DFT results

1. rhombohedral IGZO (R3m, #160), Sb_In defect, ordered model, charge +2, no free-carrier scattering, 1e20 defects/cm³: PBEsol (partly with r2SCAN force constants) + T-matrix and Boltzmann transport (remark: the same calculation in r2SCAN missed its lab check on dopants that give free carriers; the real, disordered material conducts heat much less well) mean phonon-defect scattering rate from the mass change alone (1 THz) 0.0011 ns⁻¹, mean phonon-defect scattering rate from the mass change alone (3 THz) 0.70 ns⁻¹
2. an O vacancy with added NH near the interface of amorphous Al2O3 on β-Ga2O3(-201), 1.1 Å into the amorphous Al2O3 from interface 1: TASK (remark: one site in one model; one charge is only metastable; the glass itself may hold the carrier; the passivant doesn't stay bonded at the defect; its depth differs with its charge; the same calculation in HSE06 missed its lab check) transition level above valence band of β-Ga2O3 (+2/+1) 0.09 eV
3. tetragonal niobium trialuminide (I4/mmm, #139), La_Al defect, the lowest of the inequivalent sites: DFT-r2SCAN Bader charge of La 0.50 e, magnetic moment of La 0 μB, relaxation volume 20.4 Å³, shortest La-Nb distance 2.90 Å, shortest La-Al distance 2.98 Å
4. amorphous mixed oxide of indium, gallium and zinc in the atomic proportions 2:1:2, O atom (of those within 4 Å) whose 1s level changes most at an O vacancy (charge +2): r2SCAN with a full core hole (remark: such values missed their lab check; a learned potential made the glass; some sites include a lasting rearrangement of the glass) shift of the onset of the O K-edge absorption (relative to the same atom without the defect, mean over 31 sites) -0.14 eV, shift of the onset of the O K-edge absorption (relative to the same atom without the defect, lowest of 31 sites) -1.22 eV, shift of the onset of the O K-edge absorption (relative to the same atom without the defect, highest of 31 sites) 1.02 eV, scatter (1σ) of the shift of the onset of the O K-edge absorption (over 31 sites) 0.46 eV, shift of the onset of the O K-edge absorption (relative to the same atom without the defect, mean over the 3 sites where it's bonded to 2 In and 1 Ga) -0.11 eV, shift of the onset of the O K-edge absorption (relative to the same atom without the defect, mean over the 5 sites where it's bonded to 2 In, 1 Ga and 1 Zn) -0.27 eV
5. amorphous SiO2 bearing 1.4 free OH groups per nm², ligand transfer O* + PF5 → O-PF4* + F*, which hands F to a top Si atom (originally bonded to 4 O), 1.45 nm² cell: RPBE//r2SCAN+rVV10 (remark: not checked against measurements; one patch of a glass that a learned potential made; other bonds change too; the site is in a strained three-membered ring; the surface is metastable, as it has a lower form) reaction energy (from the separated reactants to the product) -0.91 eV
6. cubic rocksalt (B1) ZnO with sodium and gallium substituting 8.33% and 8.33% of the cations, respectively, stress-free, one quasi-random Zn40Na4Ga4O48 cell: DFT-r2SCAN (remark: the same calculation in r2SCAN+rVV10 missed its lab check) energy relative to the wurtzite phase 117.7 meV per formula unit
7. the reaction Zr(CH3O)(MeCp)2(CH3)(g) + 2 SiH3N(CH3)2(g) → ZrSi2(s) + MeCpH(g) + cyclo[C(CH2)CHCHCHCH](g) + 2 CH3NCH2(g) + 1/2 C2H4(g) + HCHO(g) + 5 H2(g), MeCpH: 1-methylcyclopentadiene: RPBE//rev-vdW-DF2 (remark: this method missed its lab check, putting depositions too far uphill) electronic reaction energy 6.07 eV, reaction free energy with each gas at 1 bar (200 °C) 0.50 eV, reaction free energy with each gas at 1 bar (300 °C) -0.48 eV, reaction free energy with each gas at 1 bar (400 °C) -1.46 eV
8. ZrSiO4 (I41/amd), interstitial B: DD-RSH-CAM (remark: a lower state may be missing; this method missed its lab check) highest stable charge 3 e, lowest stable charge -3 e